Computed values

compound & case & functional & remark & result \\
\hline
elementary step AlH(CH$_3$)$_2$Cl* → AlH(CH$_3$)$_2$* + Cl* on the Al/Cu-terminated θ-CuAl$_2$(101) surface & - & RPBE//rev-vdW-DF2 & a bond is so stretched that an adsorbate may be little more than its pieces & activation energy from the adsorbed reactant 0.28 eV \\
isolated silicon adatom on the clean (0001) face of alpha-phase Al$_2$O$_3$ & - & PBEsol & the same calculation in r2SCAN+rVV10 missed its lab check on barriers & lowest-barrier direction's hop activation energy 0.579 eV \\
antipolar orthorhombic (Pbca) ZrO$_2$ doped with 3.12 cat.% Be, charge-compensated by oxygen vacancies on 1.56% of the O sites & epitaxial constraint: polar phase (111), biaxial strain 0%, orientation of lowest energy for this phase, 1 SQS, Zr$_{31}$BeO$_{63}$ & PBEsol & not checked against measurements & shortest pseudocubic lattice parameter 5.037 Å; intermediate axis length of the pseudocubic unit cell 5.082 Å; longest edge of the pseudocubic cell 5.258 Å \\
clean amorphous InGaZnO$_4$ surface & Cl atom (bonded to Ta, and to Zn of the surface) of intact adsorbed TaCl5, surface coverage 0.86 nm⁻² & r2SCAN ΔSCF on r2SCAN+rVV10 geometries & not checked against measurements; one small patch, and a learned potential made the glass; partly dissociated, with a bond stretched by over 18%; a bond of the surface opens & ΔBE Cl 2p3/2 vs. gaseous TaCl$_5$ reference averaged over 5 Cl atoms bonded to Ta -0.94 eV; Cl 2p3/2 CLS, initial-state component, relative to Cl bonded to Ta in TaCl$_5$(g), 5-atom mean 0.08 eV; final-state (screening) contribution to the Cl 2p3/2 binding-energy shift relative to Cl bonded to Ta in gaseous TaCl$_5$, averaged over 5 such atoms -1.02 eV \\
formation of [La(C$_3$H$_2$O$_4$)$_2$(H$_2$O)$_7$]⁻ and H$_2$O from aqueous [La(C$_3$H$_2$O$_4$)(H$_2$O)$_8$]⁺ and C$_3$H$_2$O$_4$²⁻ & ligand, in any protonation state: malonate & ωB97M-V/SMD//B3LYP-D4 with 12 explicit outer waters & this method missed its lab check; the method's mean absolute error on like measurements is 2.5 log units & decadic logarithm of the complexation constant at 25 °C 1.0; ΔG° of reaction at 25 °C -5.8 kJ/mol \\
NbI$_5$ on NbSi$_2$(10-12) with Si termination and an H precoverage of 9.8 per nm² & in-plane cell area 1.53 nm² & r2SCAN+rVV10//rev-vdW-DF2 & the same calculation in rev-vdW-DF2 missed its lab check on clean surfaces; the surface itself rearranges; the layer rearranges into a higher form than its reference, and a lower one may exist & energy of adsorption (negative = exothermic) -2.18 eV \\
beta-Si$_3$N$_4$ & Ag$_\text{Si}$, net charge -2, electron spin 1/2, roughly Cs local symmetry & PBEsol on HSE06 geometries & - & total spin population on the Ag atoms 0.37 electrons; total spin population on the N atoms 0.58 electrons; total spin population on the Si atoms 0.05 electrons \\
amorphous In-Ga-Zn-O (In:Ga:Zn = 5:1:6) & O atom (bonded to 2 In and 2 Zn; 3.35 Å from the defect) at interstitial H (charge +1; as a hydroxyl; nearest metals Zn at 2.4 Å, Zn at 2.4 Å, In at 2.6 Å, Ga at 2.7 Å and In at 2.9 Å) & HSE06 on r2SCAN geometries & such values missed their lab check; a learned potential made the glass & ¹⁷O QCC (C_Q) 3.17 MHz \\